[LC-ωPBE-D3(BJ)/SMD//B3LYP-D4] OH⁻-induced splitting of Sc(OH)2(H2O)-NHSc(OH)2(H2O) (ScN model cluster) at its Sc–N bond under aqueous conditions, explicit solvation by 3 extra waters, 1 molar etchant, hydrolytic mechanism (remark: this method missed its lab check; the change with temperature is unreliable; the metal has fewer neighbors than in many solids, so may react far more easily than its film; the metal may hold too few waters; ωB97M-V's barriers on metals are below measured ones; forms with a further bridge, which can be much lower, were left out): log10(k_Eyring/s⁻¹) per bond at 80 °C with 1 mol/L etchant = 6.8
[LC-ωPBE-D3(BJ)/SMD//B3LYP-D4] reaction of the SiO2 model cluster Si(OSiH3)3-OH with two molecules of HF in water that breaks the Si–O bond, with 3 extra water molecules treated explicitly, 1 mol L⁻¹ preassembled etchant, via an associative pathway (remark: this method missed its lab check; the change with temperature is unreliable): decadic logarithm of the Eyring–Polanyi rate per bond in s⁻¹ at 80 °C with the pre-formed etchant complex at 1 mol dm⁻³ = 0.5
[PBE0-D3(BJ)/SMD//B3LYP-D4] F⁻-induced Si–N bond scission in Si(OH)3-NHSiF3 (a cluster representing silicon nitride) in water, explicit solvation by 3 further H2O, 1 mol dm⁻³ etchant, by an associative mechanism (remark: this method missed its lab check; the change with temperature is unreliable; ωB97M-V's Si-N barriers are far below those from measured etch rates): log10(k_Eyring/s⁻¹) per bond at 80 °C with 1 mol/L etchant = 0.7
[DLPNO-CCSD(T)/CBS//B3LYP-D4 plus ωB97M-V/SMD solvation] the aqueous cleavage of the Si-Si bond of SiH3-SiH3 (a cluster model of silicon) by acid hydrolysis with H3O⁺, 3 further explicit waters, etchant at 1 mol/L, direct path with no adduct (remark: this method missed its lab check; the change with temperature is unreliable; probably too high, as the hydronium must stay beside the bond): log10(k_Eyring/s⁻¹) per bond at 80 °C with 1 mol/L etchant = -15.9, log10(k_Eyring/s⁻¹) per bond at 160 °C with 1 mol/L etchant = -12.2
[r²SCAN-D4/SMD//B3LYP-D4] the aqueous cleavage of the Si-O bond of Si-OH at a corner of the cube Si8O12, whose other corners bear H (a cluster model of SiO2) by HF2⁻, 3 further explicit waters, etchant at 1 mol/L, associative path (remark: this method missed its lab check; the change with temperature is unreliable): log10(k_Eyring/s⁻¹) per bond at 80 °C with 1 mol/L etchant = 3.4
[r²SCAN-D4/SMD//B3LYP-D4] Si–H oxidation in Si(GeH3)2(SiH3)–H (SiGe model cluster) by HO2⁻(aq), extra explicit H2O: 3, etchant: 1 mol/L, reaction type: multistep oxidation (remark: this method missed its lab check; the change with temperature is unreliable): log10(k_Eyring/s⁻¹) per bond at 80 °C with 1 mol/L etchant = 4.3
[LC-ωPBE-D3(BJ)/SMD//B3LYP-D4] Ge cluster model GeH(GeH3)F-GeH3 undergoing Ge-Ge oxidation by HO2⁻ in water, extra explicit H2O: 3, etchant: 1 mol/L, reaction type: multistep oxidation (remark: this method missed its lab check; the change with temperature is unreliable; ωB97M-V's barriers for Ge and SiGe are far above those from measured etch rates): log10(k_Eyring/s⁻¹) per bond at 80 °C with 1 mol/L etchant = -3.9
[r²SCAN-D4/SMD//B3LYP-D4] Si-N bond-breaking reaction in wet etching of silicon nitride by aqueous H3PO4 plus H3O⁺ (cluster model Si(NH2)3-N(SiH3)2), with 3 extra water molecules treated explicitly, 1 mol L⁻¹ preassembled etchant, via an associative pathway (remark: this method missed its lab check; the change with temperature is unreliable; probably overstates the barrier, as another protonated group would leave first; ωB97M-V's Si-N barriers are far below those from measured etch rates): decadic logarithm of the Eyring–Polanyi rate per bond in s⁻¹ at 80 °C with the pre-formed etchant complex at 1 mol dm⁻³ = 6.0, decadic logarithm of the Eyring–Polanyi rate per bond in s⁻¹ at 160 °C with the pre-formed etchant complex at 1 mol dm⁻³ = 7.1
[LC-ωPBE-D3(BJ)/SMD//B3LYP-D4] aqueous cleavage of the Sn-O bond of Sn(CH3)(OH)2-OSn(OH)2CH3 (a cluster model of a tin-oxo resist) by H2O2 (keeping its O-O bond), 3 additional explicit water molecules, 1 M etchant, pathway in which the metal first binds the incoming group (remark: this method missed its lab check; the change with temperature is unreliable; the metal has fewer neighbors than in many solids, so may react far more easily than its film; the metal may hold too few waters; ωB97M-V's barriers on metals are below measured ones; forms with a further bridge, which can be much lower, were left out): log10(k_Eyring/s⁻¹) per bond at 80 °C with 1 mol/L etchant = 8.1
[LC-ωPBE-D3(BJ)/SMD//B3LYP-D4] aqueous reaction Si(OH)-NH + H2O (Si–N cleavage, assisted by H3PO4) at a corner of the Si3N4 model cage Si4(NH)6 with H termination of the other corners, explicit solvation by 3 further H2O, 1 mol dm⁻³ etchant, by an associative mechanism (remark: this method missed its lab check; the change with temperature is unreliable; ωB97M-V's Si-N barriers are far below those from measured etch rates): log10(k_Eyring/s⁻¹) per bond at 80 °C with 1 mol/L etchant = 5.0, log10(k_Eyring/s⁻¹) per bond at 160 °C with 1 mol/L etchant = 6.4
[ωB97M-V/C-PCM//B3LYP-D4] neutral Si–N hydrolysis of Si(NH2)2F-NHSiH3 (Si3N4 cluster model) in water, 4 additional explicit water molecules, pure water, associative mechanism (remark: this method missed its lab check; the change with temperature is unreliable; ωB97M-V's Si-N barriers are far below those from measured etch rates): log10 of the pseudo-first-order Eyring rate constant per bond in s⁻¹ at 80 °C in pure water = 1.8, log10 of the pseudo-first-order Eyring rate constant per bond in s⁻¹ at 160 °C in pure water = 1.9
[LC-ωPBE-D3(BJ)/SMD//B3LYP-D4] aqueous cleavage of the Si-H bond of Si(NH2)3-H (a cluster model of hydrogen-rich nitride or polysilazane) by OH⁻, explicit solvation by 3 further H2O, 1 mol dm⁻³ etchant, by an associative mechanism (remark: this method missed its lab check; the change with temperature is unreliable): log10(k_Eyring/s⁻¹) per bond at 80 °C with 1 mol/L etchant = 1.2
[ωB97M-V/C-PCM//B3LYP-D4] aqueous cleavage of the Si-O bond of SiF2-O in the ring SiF2O(SiH2O)2 (a cluster model of strained SiO2) by water (helped by H3PO4), explicit solvation by 3 further H2O, 1 mol dm⁻³ etchant, by an associative mechanism (remark: this method missed its lab check; the change with temperature is unreliable): log10(k_Eyring/s⁻¹) per bond at 80 °C with 1 mol/L etchant = 3.4, log10(k_Eyring/s⁻¹) per bond at 160 °C with 1 mol/L etchant = 3.2
[PBE0-D3(BJ)/SMD//B3LYP-D4] aqueous oxidation of the Si-Si bond of SiF-Si at a corner of a ten-atom cage cut from silicon and capped with H, as on a (111) face (a cluster model of silicon) by HO2⁻, extra explicit H2O: 3, etchant: 1 mol/L, reaction type: multistep oxidation (remark: this method missed its lab check; the change with temperature is unreliable): log10(k_Eyring/s⁻¹) per bond at 80 °C with 1 mol/L etchant = 3.9
[r²SCAN-D4/SMD//B3LYP-D4] wet chemical oxidation of the Si-Si bond of SiH2(SiH3)-SiH3 (Si cluster model) with aqueous Cl2, microsolvated by 3 additional waters, 1 mol/L etchant, concerted oxidation (remark: this method missed its lab check; the change with temperature is unreliable): log10(k_Eyring/s⁻¹) per bond at 80 °C with 1 mol/L etchant = -0.2
[PBE0-D3(BJ)/SMD//B3LYP-D4] Ge–Si oxidation by H2O2(aq) in SiGe modeled as the GeHF2-SiH3 cluster, extra explicit H2O: 3, etchant: 1 mol/L, reaction type: multistep oxidation (remark: this method missed its lab check; the change with temperature is unreliable; ωB97M-V's barriers for Ge and SiGe are far above those from measured etch rates): log10(k_Eyring/s⁻¹) per bond at 80 °C with 1 mol/L etchant = -0.6
[PBE0-D3(BJ)/SMD//B3LYP-D4] OH⁻-mediated Si–N bond breaking in the Si(NH2)2(OH)-NHSiH3 cluster model of silicon nitride in water, 1 further explicit water, etchant at 1 mol/L, associative path (remark: this method missed its lab check; the change with temperature is unreliable; with so few waters the separated reactants lie too high, so the etchant seems too reactive; ωB97M-V's Si-N barriers are far below those from measured etch rates): log10(k_Eyring/s⁻¹) per bond at 80 °C with 1 mol/L etchant = 4.5
[LC-ωPBE-D3(BJ)/SMD//B3LYP-D4] F⁻-induced Si–Si bond scission in the silicon model cluster Si(SiH3)3–SiH3 in water, with 3 extra water molecules treated explicitly, 1 mol L⁻¹ etchant, direct pathway involving no adduct (remark: this method missed its lab check; the change with temperature is unreliable): log10(k_Eyring/s⁻¹) per bond at 80 °C with 1 mol/L etchant = -11.3
[LC-ωPBE-D3(BJ)/SMD//B3LYP-D4] HF-mediated Si–O cleavage in the Si(OH)3-OAs(OH)2 model of arsenic-doped oxide in aqueous solution, explicit solvation by 3 further H2O, 1 mol dm⁻³ etchant, by an associative mechanism (remark: this method missed its lab check; the change with temperature is unreliable): log10(k_Eyring/s⁻¹) per bond at 80 °C with 1 mol/L etchant = 3.9
[r²SCAN-D4/SMD//B3LYP-D4] rupture of the Hf–O bond of Hf(OH)3-OHf(OH)3 (a molecular model of HfO2) on attack by acetic acid in water, 3 additional explicit water molecules, 1 M etchant, pathway in which the metal first binds the incoming group (remark: this method missed its lab check; the change with temperature is unreliable; the metal has fewer neighbors than in many solids, so may react far more easily than its film; the metal may hold too few waters; ωB97M-V's barriers on metals are below measured ones; forms with a further bridge, which can be much lower, were left out): log10(k_Eyring/s⁻¹) per bond at 80 °C with 1 mol/L etchant = 5.6
[LC-ωPBE-D3(BJ)/SMD//B3LYP-D4] the aqueous cleavage of the Al-O bond of Al(OH)2(H2O)-OAl(OH)2(H2O) (a cluster model of Al2O3) by HO2⁻ (keeping its O-O bond), 3 further explicit waters, etchant at 1 mol/L, a path on which the metal first binds the new group (remark: this method missed its lab check; the change with temperature is unreliable; the metal has fewer neighbors than in many solids, so may react far more easily than its film; the metal may hold too few waters; ωB97M-V's barriers on metals are below measured ones; forms with a further bridge, which can be much lower, were left out): log10(k_Eyring/s⁻¹) per bond at 80 °C with 1 mol/L etchant = 5.0
[PBE0-D3(BJ)/SMD//B3LYP-D4] HF-mediated In–P bond scission in the InP model cluster In(OH)2(H2O)-PH2 in water, 3 additional explicit water molecules, 1 M etchant, pathway in which the metal first binds the incoming group (remark: this method missed its lab check; the change with temperature is unreliable; the metal has fewer neighbors than in many solids, so may react far more easily than its film; the metal may hold too few waters; ωB97M-V's barriers on metals are below measured ones): log10(k_Eyring/s⁻¹) per bond at 80 °C with 1 mol/L etchant = 1.0
[r²SCAN-D4/SMD//B3LYP-D4] aqueous cleavage of the Si-N bond of Si(OH)2-NH in the ring Si(OH)2NH(SiH2NH)3 (a cluster model of silicon nitride) by F⁻, explicit solvation by 3 further H2O, 1 mol dm⁻³ etchant, by an associative mechanism (remark: this method missed its lab check; the change with temperature is unreliable; ωB97M-V's Si-N barriers are far below those from measured etch rates): log10(k_Eyring/s⁻¹) per bond at 80 °C with 1 mol/L etchant = 1.9
[LC-ωPBE-D3(BJ)/SMD//B3LYP-D4] the aqueous cleavage of the Si-O bond of Si(OH)3-OTi(OH)3 (a cluster model of a silicate of Ti) by OH⁻, 3 further explicit waters, etchant at 1 mol/L, associative path (remark: this method missed its lab check; the change with temperature is unreliable; the metal has fewer neighbors than in many solids, so may react far more easily than its film; the metal may hold too few waters; forms with a further bridge, which can be much lower, were left out): log10(k_Eyring/s⁻¹) per bond at 80 °C with 1 mol/L etchant = 1.2
[PBE0-D3(BJ)/SMD//B3LYP-D4] Si–Si bond scission by OH⁻ in water for the silicon model cluster SiF3–SiH3, explicit solvation by 3 further H2O, 1 mol dm⁻³ etchant, by an associative mechanism (remark: this method missed its lab check; the change with temperature is unreliable): log10(k_Eyring/s⁻¹) per bond at 80 °C with 1 mol/L etchant = 2.3
[LC-ωPBE-D3(BJ)/SMD//B3LYP-D4] water attack on cluster-modeled SiO2 (Si(OSiH3)3-OSiH3) with Si-O bond rupture in aqueous solution, 3 additional explicit water molecules, pure water, associative mechanism (remark: this method missed its lab check; the change with temperature is unreliable): log10 of the pseudo-first-order Eyring rate constant per bond in s⁻¹ at 80 °C in pure water = -1.7, log10 of the pseudo-first-order Eyring rate constant per bond in s⁻¹ at 160 °C in pure water = -1.0
[PBE0-D3(BJ)/SMD//B3LYP-D4] HCl-mediated Ta–O bond scission in the Ta2O5 model cluster TaO(OH)2-OTaO(OH)2 in water, pathway with the new ligand coordinating to the metal first, 3 additional explicit waters, preformed etchant complex at 1 mol/L (remark: this method missed its lab check; the change with temperature is unreliable; rough, as its top isn't a saddle; the metal has fewer neighbors than in many solids, so may react far more easily than its film; the metal may hold too few waters; ωB97M-V's barriers on metals are below measured ones; forms with a further bridge, which can be much lower, were left out): decadic logarithm of the Eyring–Polanyi rate per bond in s⁻¹ at 80 °C with the pre-formed etchant complex at 1 mol dm⁻³ = 6.9
[LC-ωPBE-D3(BJ)/SMD//B3LYP-D4] aqueous cleavage of the Si-O bond of SiF2-O in the ring SiF2O(SiH2O)3 (a cluster model of SiO2) by HF with H3O⁺, with 3 extra water molecules treated explicitly, 1 mol L⁻¹ preassembled etchant, via an associative pathway (remark: this method missed its lab check; the change with temperature is unreliable): decadic logarithm of the Eyring–Polanyi rate per bond in s⁻¹ at 80 °C with the pre-formed etchant complex at 1 mol dm⁻³ = 2.6
[LC-ωPBE-D3(BJ)/SMD//B3LYP-D4] HF2⁻-induced splitting of Si(OH)3-N(CH3)2 (SiCN model cluster) at its Si–N bond under aqueous conditions, explicit solvation by 3 further H2O, 1 mol dm⁻³ etchant, by an associative mechanism (remark: this method missed its lab check; the change with temperature is unreliable; ωB97M-V's Si-N barriers are far below those from measured etch rates): log10(k_Eyring/s⁻¹) per bond at 80 °C with 1 mol/L etchant = 8.0
[r²SCAN-D4/SMD//B3LYP-D4] the aqueous oxidation of the Si-Si bond of SiH-Si across the dimer of a nine-atom cage cut from Si(100) and capped with H (a cluster model of silicon) by HO2⁻, 3 further explicit waters, etchant at 1 mol/L, multistep oxidation (remark: this method missed its lab check; the change with temperature is unreliable): log10(k_Eyring/s⁻¹) per bond at 80 °C with 1 mol/L etchant = 6.9
[LC-ωPBE-D3(BJ)/SMD//B3LYP-D4] aqueous cleavage of the Si-Ge bond of Si(OSiH3)3-GeH3 (a cluster model of SiGe under its native oxide) by F⁻, explicit solvation by 3 further H2O, 1 mol dm⁻³ etchant, by an associative mechanism (remark: this method missed its lab check; the change with temperature is unreliable; rough, as its top isn't a saddle; ωB97M-V's barriers for Ge and SiGe are far above those from measured etch rates): log10(k_Eyring/s⁻¹) per bond at 80 °C with 1 mol/L etchant = 0.8
[LC-ωPBE-D3(BJ)/SMD//B3LYP-D4] aqueous cleavage of the Ti-O bond of Ti(OH)3-OSi(OH)3 (a cluster model of a silicate of Ti) by water, 3 extra explicit H2O, pure water, hydrolysis reaction (remark: this method missed its lab check; the change with temperature is unreliable; the metal has fewer neighbors than in many solids, so may react far more easily than its film; the metal may hold too few waters; ωB97M-V's barriers on metals are below measured ones; forms with a further bridge, which can be much lower, were left out): log10 of the pseudo-first-order Eyring rate constant per bond in s⁻¹ at 80 °C in pure water = 6.5, log10 of the pseudo-first-order Eyring rate constant per bond in s⁻¹ at 160 °C in pure water = 5.9